First-principles data

crystal & theory & crystallographic density Dx [g/cc] & energy above the convex hull of competing phases [meV/atom] & E_coh [eV/atom] & Fermi-level density of states [per eV per atom] \\
\hline
Heusler InPd2U & DFT (r2SCAN) & 11.67 & 34 & 4.54 & 1.16 \\